Simulation summary

With LDA (VWN), we obtain for CoCuRu in Pmm2 a magnetic moment per atom of 0.5 μ_B/atom.
Calculations on IrCrHf₂ in P4/mmm with r²SCAN yield a bulk elastic modulus of 175 GPa.